crystal	space group	theory	remark	energy of mixing ΔE_mix (reference states: Cs₂MnF₆ and Cs₂MnH₆, both in space group Fm-3m) [meV per atom]
MnCs₂H₅F	I4mm	DFT-r2SCAN	doubtful: it includes the strain energy of another functional's geometry	-13.73
MnCs₂H₃F₃	Fmm2	DFT-HSE06	doubtful: it includes the strain energy of another functional's geometry	-31.98